Computed values

Crystal	Space group	Case	Method	Remark	Result
Zn2Ni4TiGe	P4/mmm	P4/mmm order with 100% unlike pairs	DFT-HSE06	-	density of states within about 0.4 eV of the Fermi level 0.423 states/eV per atom
Al3Se2S	C2/m	Immm order	DFT-PBEsol	-	density of states within about 0.4 eV of the Fermi level 0.398 states/eV per atom
Mn3ZnC2	P63/mmc	spins ferromagnetic	DFT-PBEsol	-	density of states within about 0.4 eV of the Fermi level 0.582 states/eV per atom; spin polarisation near the Fermi level -13.16 %; shear modulus (Hill average) 101.5 GPa; Young's modulus (Hill average) 258.5 GPa; elastic constant C11 323.1 GPa; elastic constant C12 105.9 GPa
CoVGe	Pnma	-	MS2	doubtful: the average over energy may be far from the value at the Fermi level itself, and can even change the other way	density of states within about 0.4 eV of the Fermi level 0.710 states/eV per atom
Magnéli phase V9O17	-	+0.75% biaxial strain in the (001) plane	DFT-HSE06	doubtful: the run may have ended in a false, metastable or unconverged electronic or spin state	density of states within about 0.4 eV of the Fermi level 0.081 states/eV per atom; spin polarisation near the Fermi level 99.78 %; largest spin moment on one atom 1.418 μB
Sn4Ni	P3121	on the lattice of IrSn4	DFT-HSE06	-	density of states within about 0.4 eV of the Fermi level 0.363 states/eV per atom
NbWSe2Te2	P3m1	+0.5% biaxial strain in the (0001) plane	vdW-DF-cx	doubtful: the average over energy may be far from the value at the Fermi level itself, and can even change the other way	density of states within about 0.4 eV of the Fermi level 0.462 states/eV per atom
dicobalt germanide (Co2Ge)	Pnma	spins ferromagnetic	DFT (LDA)	-	density of states within about 0.4 eV of the Fermi level 1.182 states/eV per atom; spin polarisation near the Fermi level -8.73 %; largest spin moment on one atom 0.314 μB
Zr10NbW	P-1	-	optB88-vdW	-	density of states within about 0.4 eV of the Fermi level 1.428 states/eV per atom
InNb15	Pm-3m	+1.5% shear strain between [001] and [110]	DFT-PBEsol	-	density of states within about 0.4 eV of the Fermi level 1.090 states/eV per atom; energy relative to the unstrained cell 0.356 meV/atom; shear stress 0.445 GPa
AlTaSi	P21/m	+1.5% biaxial strain in the (010) plane	DFT-r2SCAN	-	density of states within about 0.4 eV of the Fermi level 0.345 states/eV per atom; energy relative to the unstrained cell 4.538 meV/atom; mean in-plane stress, positive in tension 3.242 GPa
TaS2	P21/c	-	DFT-PBEsol	-	density of states within about 0.4 eV of the Fermi level 0.469 states/eV per atom
Fe2Mn2Sc4Si3Ge	Pm	-	vdW-DF2	-	density of states within about 0.4 eV of the Fermi level 0.943 states/eV per atom; spin polarisation near the Fermi level -12.84 %; largest spin moment on one atom 2.164 μB
PbCo6Fe5	Immm	-	DFT-PBEsol	-	density of states within about 0.4 eV of the Fermi level 0.923 states/eV per atom; spin polarisation near the Fermi level -60.23 %; largest spin moment on one atom 2.809 μB
Al5AgIrY	C2/m	+2% uniaxial strain along [010]	DFT-HSE06	-	density of states within about 0.4 eV of the Fermi level 0.278 states/eV per atom; energy relative to the unstrained cell 2.503 meV/atom; uniaxial stress, positive in tension 2.218 GPa
Sn3Si5C6Ge2	P3m1	-0.8% biaxial strain in the (0001) plane	DFT-r2SCAN	-	density of states within about 0.4 eV of the Fermi level 0.134 states/eV per atom